C2H6 adsorbed on α-cristobalite SiO2(101) with 4.9 single silanols per nm², coverage 0.61 per nm², intact
functional: r2SCAN+rVV10
remark: this method missed its lab check
Ead (negative values indicate attraction to the surface): -0.25 eV

Hf(NMe2)4 adsorbed on bare θ-TaN(0001), ending in Ta, coverage 1.12 per nm², intact
functional: r2SCAN+rVV10 in VASP
remark: this method missed its lab check; the surface is metastable, as it has a lower form; at best metastable, as a reacted form is lower in r2SCAN+rVV10
Ead (negative values indicate attraction to the surface): -4.11 eV